r²SCAN+rVV10 predicts that KGaCl₄ (space group Pnma) has a band centre from the valence band top (filled shells, Cl 3p) of -1.10 eV.
DFT-r2SCAN gives Ba2Cu4USe6 (space group P21/c) a band centre from the valence band top (filled shells, U 5f) of -0.69 eV, an electrons per atom (filled shells, Se 4p) of 4.9 and a band centre from the valence band top (filled shells, Se 4p) of -3.24 eV.
r²SCAN+rVV10 predicts that ZnGa₂Te₄ (space group P-42m) has a band centre from the valence band top (filled shells, Te 5s) of -10.95 eV, an electrons per atom (filled shells, Te 5p) of 4.4 and a band centre from the valence band top (filled shells, Te 5p) of -2.41 eV.
DFT-r2SCAN gives Cu2ZrTeSe2 (space group C2/m) a band centre from the valence band top (filled shells, Te 5p) of -3.65 eV, an electrons per atom (filled shells, Se 4p) of 4.6 and a band centre from the valence band top (filled shells, Se 4p) of -3.64 eV.
r²SCAN+rVV10 gives RbGd₂CuSe₄ (space group Cmcm) a band centre from the valence band top (filled shells, Cu 3d) of -1.81 eV, an electrons per atom (filled shells, Se 4p) of 4.8 and a band centre from the valence band top (filled shells, Se 4p) of -2.66 eV.
r²SCAN+rVV10 predicts that Rb₂BeGeCl₆ (space group R3m) has a band centre from the valence band top (filled shells, Cl 3p) of -2.72 eV.
r²SCAN+rVV10 predicts that Rb₂SrPbBr₆ (space group P2₁/c) has a band centre from the valence band top (filled shells, Br 4p) of -1.24 eV.
r²SCAN+rVV10 predicts that AcPtBr (space group P-3m1) has a band centre from the valence band top (filled shells, Br 4p) of -3.94 eV.
r²SCAN+rVV10 predicts that MnGe₆Se₈ (space group R-3) has a band centre from the valence band top (filled shells, Se 4p) of -3.03 eV.
r²SCAN+rVV10 predicts that GaIBr (space group P1) has a band centre from the valence band top (filled shells, Br 4p) of -2.30 eV.
r²SCAN+rVV10 predicts that CsGdSe4 (space group P4/nbm) has a band centre from the valence band top (filled shells, Se 4p) of -3.05 eV.
r²SCAN+rVV10 predicts that ZnIn₂Te₃Se (space group P1) has a band centre from the valence band top (filled shells, Te 5s) of -10.80 eV, an electrons per atom (filled shells, Te 5p) of 4.5, a band centre from the valence band top (filled shells, Te 5p) of -2.21 eV, an electrons per atom (filled shells, Se 4p) of 4.7 and a band centre from the valence band top (filled shells, Se 4p) of -2.67 eV.
r²SCAN+U gives CsLiCeBr5 (space group C2/c) a band centre from the valence band top (filled shells, Br 4p) of -2.12 eV.
r²SCAN+rVV10 gives SbAt₃Cl₈ (space group P-1) a band centre from the valence band top (filled shells, Cl 3p) of -2.84 eV.
r²SCAN+rVV10 gives RbTlGe₂Cl₆ (space group C2/c) a band centre from the valence band top (filled shells, Ge 4s) of -5.24 eV, an electrons per atom (filled shells, Ge 4p) of 1.7, an electrons per atom (filled shells, Cl 3p) of 5.4 and a band centre from the valence band top (filled shells, Cl 3p) of -2.11 eV.
r²SCAN+rVV10 predicts that Cs₃Pb₂I₅Br₂ (space group I4/mmm) has a band centre from the valence band top (filled shells, I 5p) of -1.75 eV, an electrons per atom (filled shells, Br 4p) of 5.6 and a band centre from the valence band top (filled shells, Br 4p) of -1.81 eV.
r²SCAN+rVV10 gives K₃LiU₃S₈ (space group R-3m) a band centre from the valence band top (filled shells, S 3p) of -2.88 eV.
r²SCAN+rVV10 gives C10H14Br2Ru (space group P-1) a band centre from the valence band top (filled shells, Br 4p) of -2.04 eV.
r²SCAN+rVV10 gives K3TeI7 (space group Cm) a band centre from the valence band top (filled shells, I 5p) of -1.28 eV.
r²SCAN+rVV10 gives Ga₄SnTe₇ (space group Pc) a band centre from the valence band top (filled shells, Sn 5p) of -2.29 eV, an electrons per atom (filled shells, Te 5s) of 1.7, a band centre from the valence band top (filled shells, Te 5s) of -10.74 eV, an electrons per atom (filled shells, Te 5p) of 4.2 and a band centre from the valence band top (filled shells, Te 5p) of -2.28 eV.
r²SCAN+rVV10 gives RbLuMgS₃ (space group Cmcm) a band centre from the valence band top (filled shells, S 3p) of -1.59 eV.
r²SCAN+rVV10 gives KH2ICl8 (space group P-1) a band centre from the valence band top (filled shells, Cl 3p) of -1.70 eV.
r²SCAN+rVV10 predicts that CsGaS₂-mC16 has a band centre from the valence band top (filled shells, S 3p) of -1.48 eV.
r²SCAN+rVV10 gives PbCdSnCl₆ (space group P4₂nm) a band centre from the valence band top (filled shells, Sn 5s) of -4.36 eV, an electrons per atom (filled shells, Sn 5p) of 1.3, an electrons per atom (filled shells, Cl 3p) of 5.5 and a band centre from the valence band top (filled shells, Cl 3p) of -2.47 eV.